Computed values

TaAu5 in P4/mmm, neutral Au vacancy (site 3 of 3), 24-atom cell by r²SCAN+SOC → D(E) averaged from about 0.4 eV below to about 0.4 eV above EF 0.472 states/eV per atom
Sr2Pt2In in C2/c, (010) surface, 8.9 Å film by hybrid DFT (HSE06) (remark: doubtful: it includes the strain energy of another functional's geometry) → surface energy per unit area 0.93 J/m2
SnGe in P-4m2 by hybrid DFT (HSE06) → D(E) averaged from about 0.4 eV below to about 0.4 eV above EF 0.060 states/eV per atom
MgPbSnS3 in #156, silver replacing tin (Ag_Sn) (site 1 of 2), 1 in 8 by MACE-MPA-0 (machine-learned potential) → energy of substitution 0.53 eV
GeO2 in C2/m, (001) surface, 19.6 Å film by HISS → CBM depth below vacuum 4.83 eV
TiNb5 in #65, (1 0 0) surface, 6.9 Å film by DFT-PBEsol → D(E) averaged from about 0.2 eV below to about 0.2 eV above EF 1.358 states/eV per atom
AgSn5 in #69, neutral silver-on-tin antisite defect (Ag_Sn) (site 2 of 3), 24-atom cell, Sn-rich by hybrid DFT (HSE06) (remark: doubtful: it includes the strain energy of another functional's geometry) → ΔEf -0.86 eV
Al2PAs in P3m1, Si substituting for Al (site 5 of 8), 1 in 32 by DFT (r2SCAN) → unit-cell parameter a 3.939 angstrom, lattice parameter c 25.77 angstrom, average of the 4 shortest interatomic distances from the doping site 2.363 angstrom, volume change per atom -0.252 %
CdI2-type silicon(IV) sulfide, carbon replacing sulfur (C_S), 1 in 48 by HSE06+D3(BJ) → energy of substitution 4.83 eV
TaOCl2Br in C2/m, Se substituting for Cl (2-fold site), 1 in 12 by r²SCAN+rVV10 → net μ_spin per cell 1 Bohr magnetons, maximum site-projected spin moment 0.673 Bohr magnetons
Ti2WAl in #225, (1 1 0) surface, 8.9 Å film by hybrid DFT (HSE06) (remark: doubtful: it includes the strain energy of another functional's geometry) → surface energy per unit area 2.42 J/m2
NbW3Se7Te in #156 by hybrid DFT (HSE06) → D(E) averaged from about 0.4 eV below to about 0.4 eV above EF 0.221 states/eV per atom
dicopper tin trisulfide in #44, (0 1 0) surface, 22.8 Å film by r²SCAN+SOC → D(E) averaged from about 0.2 eV below to about 0.2 eV above EF 0.036 states/eV per atom
Zr3GeO8 in #121, lanthanum replacing zirconium (La_Zr) (4-fold site), 1 in 6 by revTPSS (remark: doubtful: it includes the strain energy of another functional's geometry) → energy of substitution 3.04 eV
Sr2SiF8 in #12, (0 0 1) surface, 4.4 Å film by hybrid DFT (HSE06) → mean NN distance 1.906 angstrom, film thickness (nucleus to nucleus) 2.979 angstrom, minimum distance between any two atoms 1.669 angstrom
YNi4Sn6 in I-42m, (100) surface, 10.1 Å film by r²SCAN+SOC → D(E) averaged from about 0.2 eV below to about 0.2 eV above EF 0.545 states/eV per atom
La2AuSb4 in #115, neutral antimony-on-gold antisite defect (Sb_Au), 28-atom cell, from the pure elements by DFT (r2SCAN) (remark: doubtful) → ΔEf 1.27 eV
Mn6CN2 in #162, (11-20) surface, 4.7 Å film by PBEsol+DMFT → computed VBM–CBM gap 0.00 eV
MgIn2SnO6 in #146, neutral magnesium-site vacancy (V_Mg), 40-atom cell by LAK → net μ_spin per cell 2 Bohr magnetons, maximum site-projected spin moment 0.333 Bohr magnetons
Pb3CdSn2Se6 in P1, Ga substituting for Pb (site 1 of 3), 1 in 6 by SOGGA11 (remark: doubtful: it includes the strain energy of another functional's geometry) → energy of substitution 0.77 eV
ScZrS3 in #188 by DFT (r2SCAN) → elastic stiffness c33 168.0 GPa, elastic stiffness c44 46.67 GPa, VRH Poisson's ratio 0.181, polycrystalline P-wave velocity 5.366 km/s, vt (polycrystal) 3.350 km/s, θD from elastic constants 392.5 K
Al8C3N4 in #166, indium replacing aluminum (In_Al) (next to 1 N), 1 in 24 by hybrid DFT (HSE06) → D(E) averaged from about 0.4 eV below to about 0.4 eV above EF 0.072 states/eV per atom
IrCo4 in #139, (1 0 1) surface, 7.6 Å film by DFT (LDA) → net magnetization 1.28 Bohr magnetons per atom
TaMo3SSe7 in #156, neutral molybdenum-site vacancy (V_Mo) (site 2 of 3), 36-atom cell by rev-vdW-DF2 → D(E) averaged from about 0.4 eV below to about 0.4 eV above EF 0.468 states/eV per atom
LaIr2Ge2 in #129, neutral germanium-site vacancy (V_Ge) (4-fold site), 30-atom cell by DFT (r2SCAN) → avg. 1NN radial relaxation around the defect (+ outward, − inward) -0.037 angstrom, largest atomic shift in the host crystal 0.114 angstrom
La2Y2Sn2O in I4/mmm, neutral O vacancy, 35-atom cell, from the pure elements by SevenNet-l3i5 (machine-learned potential) → ΔEf 5.83 eV
Y2Cr2CSi2 in #12, (1 0 0) surface, 8.5 Å film by hybrid DFT (HSE06) → net magnetization 0.98 Bohr magnetons per atom
Hf15B3C2N10 in #8, far pair by DFT-PBEsol → D(E) averaged from about 0.4 eV below to about 0.4 eV above EF 0.226 states/eV per atom, pair interaction energy E_int (negative values indicate attraction) 0.004 eV
Zr2Ti4MoN7 in #2 by DFT (r2SCAN) → D(E) averaged from about 0.4 eV below to about 0.4 eV above EF 0.433 states/eV per atom
CaPdSn in #157 by DFT (r2SCAN) → unit-cell parameter a 7.407 angstrom, lattice parameter c 4.229 angstrom
TaZn8 in I4/mmm, (100) surface, 12.3 Å film by r²SCAN+SOC → D(E) averaged from about 0.2 eV below to about 0.2 eV above EF 0.356 states/eV per atom
ordered Ge0.375Si0.625 in #115, neutral hydrogen interstitial (H_i), 32-atom cell, Ge-rich by DFT (r2SCAN) → ΔEf 1.73 eV